Calculated properties

AgSbCrO$_{4}$ [Imma, No. 74]; r2SCAN; largest spin moment on one atom 3.630 μB
NiO [R-3m]; LDA+U; largest spin moment on one atom 1.704 μB; vs experiment: ordered moment = 2 μB (rhombohedral, for Ni, neutron diffraction)
VP$_{3}$O$_{9}$ [Cc, No. 9]; r2SCAN; largest spin moment on one atom 1.850 μB
MoVTe$_{4}$ (molybdenum vanadium telluride) [P$\bar{6}$m2, No. 187]; optB88-vdW; largest spin moment on one atom 1.174 μB
Sr5Co2V3O14 [P-3m1]; r2SCAN; largest spin moment on one atom 2.470 μB
Ag$_{2}$VOF$_{5}$ [P3$_{1}$, No. 144]; PBE+U; largest spin moment on one atom 0.000 μB
La$_{2}$FeAlO$_{6}$ (lanthanum iron aluminum oxide) [Fm$\bar{3}$m, No. 225], under 7.5 GPa pressure; PBEsol; largest spin moment on one atom 0.868 μB
CrAl$_{2}$N$_{3}$ (chromium aluminum nitride) [Pmmn, No. 59]; WC (remark: not the ground state); largest spin moment on one atom 2.154 μB
Sr3InNiO6 [R-3c]; PBE+U; largest spin moment on one atom 1.480 μB
Cr [I-43m]; PBE (remark: doubtful); largest spin moment on one atom 0.004 μB; vs experiment: Cr (bcc): ordered moment = 0.4 μB (for Cr, approximate value)
EuIn$_{2}$Si$_{2}$ (europium indium silicide) [P4mm, No. 99], lattice fixed to that of CaIn$_{2}$Si$_{2}$; PBE; largest spin moment on one atom 6.757 μB
MnGeS$_{2}$ [C2/m, No. 12], -0.5% equibiaxial strain in (001); WC; largest spin moment on one atom 4.126 μB